[DFT-r2SCAN] Ag1 Ge2 La1 Mg1 (No. 119): CIE 1976 lightness = 76, color coordinate a* = -2, yellowness (b*) = 0.00, CIELAB chroma C* = 2
[DFT-r2SCAN] Co1 Ni5 Zn4 (No. 123): ρλ along the worst axis = 11.0 ×10⁻¹⁶ Ω m², degree of spin polarization of the current = 53 %
[DFT-r2SCAN] Mg7In12Sn (R-3): mean Bader charge on magnesium atoms = 1.43 e, mean Bader charge on indium atoms = -0.71 e, mean Bader charge on tin atoms = -1.49 e
[r2SCAN+rVV10] ordered Rb₂Se₀.₅S₀.₅ (No. 123): dNN(Rb–S) = 3.36 Å, dNN(Rb–Se) = 3.43 Å
[DFT-HSE06] C₁₂H₁₂Na₂O₁₄Rb₂ (No. 2): computed band gap = 6.48 eV
[r2SCAN+rVV10] RbTlGa2I4 (P2/m): ΔHf = -0.72 eV/atom
[r2SCAN+rVV10 shifted to the HSE06 gap] Br8 O1 Os2 (No. 12): static refractive index n(0) = 2.86, high-frequency dielectric constant = 8.20, refractive index at 589 nm = 2.66, optical anisotropy Δn in the long-wavelength limit = 0.276, birefringence Δn at 589 nm = 0.196, absorption threshold for vertical transitions at α = 1 μm⁻¹ = 1.19 eV
[DFT-r2SCAN] La1 S3 Sn1 (No. 62): interband ε2 at 3 eV = 6.9, interband ε2 at 5 eV = 13
[r2SCAN+rVV10] Mn1 Na6 Te4 (No. 186): maximum spin moment within an atomic sphere = 4.32 μ_B, energy difference E_non-AM − EAM between the most stable non-altermagnetic and altermagnetic orders = -0.3 meV per magnetic atom
[r2SCAN shifted to the HSE06 gap] O14 S2 Sm2 Te2 Zn1 (No. 2) (remark: 4f levels left out): absorption threshold for vertical transitions at α = 1 μm⁻¹ = 5.96 eV, computed optical absorption onset relative to Eg = 0.12 eV, absorption threshold for vertical transitions at α = 10 μm⁻¹ = 5.99 eV, α_dir(589 nm) = 0.00 per μm, limiting efficiency of a 0.5-micrometre-thick solar cell based on the direct absorption spectrum = 0.0 %
[DFT-HSE06] SrIF (P4/nmm): computed band gap = 5.53 eV
[r2SCAN+U] Co1 Na2 O6 Pt2 (No. 12): μ0M = 0.26 T